Simulation summary

1. V$_{2}$Ti$_{4}$ZrHfSi$_{8}$ (space group Cmmm): MS2 (remark: doubtful: it includes the strain energy of another functional's geometry) energy of mixing from ZrTi2VSi4 and HfTi2VSi4 in the Pmmm structure 0.227 meV/atom
2. ScAlN2 (space group P3m1), (11-20) surface, 8.3 Å film: DFT-PBEsol calculated band gap 2.16 eV
3. ZrHfS$_{4}$ (space group P$\bar{3}$m1), Al$_{Zr}$ center, 1 in 4: DFT (LDA) substitution energy 3.02 eV
4. InGa4P5 (space group Imm2), (100) surface, 7.9 Å film: HSE06@PBE calculated band gap 1.97 eV